DFT results

HSE06 hybrid DFT predicts that the (010) face of monoclinic CoCu2Al4 in Cm, monoclinic (slab thickness = 6.9 Å) (remark: doubtful: it includes the strain energy of another functional's geometry) has a γ_surf of 1.6 J/m².

HSE06 hybrid DFT predicts that the (101) surface of GdAg2 in I4/mmm (13.7 Å film) (remark: doubtful: it includes the strain energy of another functional's geometry) has a γ_surf of 1.2 J/m².

HSE06 hybrid DFT predicts that the (010) face of monoclinic Ca3Pt4Si2 in C2/m, monoclinic (slab thickness = 8.5 Å) (remark: doubtful: it includes the strain energy of another functional's geometry) has a γ_surf of 1.1 J/m².

WC predicts that the (001) surface of TlI3 in Pnma (19.1 Å film) (remark: doubtful: it includes the strain energy of another functional's geometry) has a γ_surf of 0.1 J/m².

optPBE-vdW predicts that the (001) face of NaCl-type CeSb (slab thickness = 9.4 Å) (remark: doubtful: it includes the strain energy of another functional's geometry) has a γ_surf of 0.7 J/m².

DFT-LDA predicts that the (11-20) face of hexagonal V4GaGeC2 in P-6m2, hexagonal (slab thickness = 7.3 Å) (remark: doubtful: it includes the strain energy of another functional's geometry) has a γ_surf of 3.0 J/m².

PET-OMat-S (machine-learned potential) predicts that the (100) face of tetragonal Mn4RhCo3 in I4/mmm, tetragonal (slab thickness = 8.1 Å) has a γ_surf of 2.2 J/m².

r2SCAN meta-GGA gives the (100) face of tetragonal Ag2CuSnSe4 in I-42m, tetragonal (slab thickness = 14.2 Å) a γ_surf of 0.5 J/m².

DFT (PBEsol) gives the (010) face of orthorhombic RbKC2 in Pnma, orthorhombic (slab thickness = 5.7 Å) a γ_surf of 0.3 J/m².

DFT (PBEsol) gives the (100) surface of AgHg2AlSe4 in I-42m (6.0 Å film) a γ_surf of 0.4 J/m².

DFT-LDA predicts that the (100) surface of Pb2Sn2SeTe3 in C2/m (14.5 Å film) (remark: doubtful: it includes the strain energy of another functional's geometry) has a γ_surf of 0.6 J/m².

r2SCAN meta-GGA gives the (100) face of orthorhombic Ca2MgSbBi in Cmc21, orthorhombic (slab thickness = 9.4 Å) a γ_surf of 0.8 J/m².

r2SCAN+SOC predicts that the (100) face of tetragonal ZrTi3Ge2 in I4mm, tetragonal (slab thickness = 7.4 Å) (remark: doubtful: it includes the strain energy of another functional's geometry) has a γ_surf of 2.1 J/m².

MS1 gives the (100) surface of IrRhNi2 in I-4m2 (7.2 Å film) (remark: doubtful: it includes the strain energy of another functional's geometry) a γ_surf of 2.8 J/m².

r2SCAN meta-GGA predicts that the (100) face of tetragonal Mg2YAu2 in I4/mmm, tetragonal (slab thickness = 4.0 Å) has a γ_surf of 1.1 J/m².

r2SCAN meta-GGA gives the (10-10) surface of NiIn6Bi2 in P-62m (20.6 Å film) (remark: doubtful: the cells may differ in a second way, such as a distortion that only some of them made, so their differences needn't come from the stated change) a γ_surf of 0.3 J/m².

PBEsol+SOC predicts that the (10-11) face of trigonal PrAl2Si2 in P-3m1, trigonal (slab thickness = 6.4 Å) has a γ_surf of 0.9 J/m².

DFT-LDA predicts that the (0001) face of α-Ga2O3 (slab thickness = 9.0 Å) has a γ_surf of 1.6 J/m².

HSE12s predicts that the (100) face of tetragonal Mg2Rh2Zn in P4/mbm, tetragonal (slab thickness = 12.9 Å) (remark: doubtful: it includes the strain energy of another functional's geometry) has a γ_surf of 1.7 J/m².

HSE06 hybrid DFT gives the (10-10) face of hexagonal HfZr2 in P6/mmm, hexagonal (slab thickness = 8.6 Å) (remark: doubtful: it includes the strain energy of another functional's geometry) a γ_surf of 2.2 J/m².

DFT-LDA gives the (100) face of tetragonal Cd4ZnTe5 in I-4, tetragonal (slab thickness = 15.2 Å) (remark: doubtful: it includes the strain energy of another functional's geometry) a γ_surf of 0.6 J/m².

r2SCAN meta-GGA gives the (100) face of monoclinic Mn3Ga2Al2 in C2/m, monoclinic (slab thickness = 8.1 Å) a γ_surf of 1.5 J/m².

vdW-DF2 gives the (010) face of orthorhombic HfCoSi in Pnma, orthorhombic (slab thickness = 3.8 Å) a γ_surf of 1.9 J/m².

DFT-LDA gives the (110) face of cubic TiNb in Pm-3m, cubic (slab thickness = 9.1 Å) (remark: doubtful: it includes the strain energy of another functional's geometry) a γ_surf of 2.2 J/m².

r2SCAN meta-GGA predicts that the (010) face of α-PbO2 in Pbcn, orthorhombic (slab thickness = 11.9 Å) has a γ_surf of 1.1 J/m².

vdW-DF2 predicts that the (110) face of tetragonal Nb3Au2 in I4/mmm, tetragonal (slab thickness = 9.5 Å) (remark: doubtful: it includes the strain energy of another functional's geometry) has a γ_surf of 1.2 J/m².

HSE06 hybrid DFT predicts that the (11-20) face of rhombohedral Sc4Au2AgGa in R-3m, rhombohedral (slab thickness = 7.1 Å) (remark: doubtful: it includes the strain energy of another functional's geometry) has a γ_surf of 1.2 J/m².

rev-vdW-DF2 predicts that the (001) face of orthorhombic Sc6Ag5Sn in Immm, orthorhombic (slab thickness = 7.2 Å) (remark: doubtful: it includes the strain energy of another functional's geometry) has a γ_surf of 1.3 J/m².

r2SCAN meta-GGA gives the (11-20) face of rhombohedral Cs2Rb2HgBi2 in R-3m, rhombohedral (slab thickness = 12.7 Å) a γ_surf of 0.2 J/m².

DFT (PBEsol) predicts that the (100) surface of Pb3CdS4 in Imm2 (6.1 Å film) has a γ_surf of 0.6 J/m².

MEAM (force field) gives the (001) face of orthorhombic Nb8Fe in Fmmm, orthorhombic (slab thickness = 13.6 Å) a γ_surf of 2.3 J/m².

PET-MAD-S 1.6 (machine-learned potential) predicts that the (100) face of tetragonal BaTiRhP2 in I-4m2, tetragonal (slab thickness = 5.9 Å) has a γ_surf of 1.5 J/m².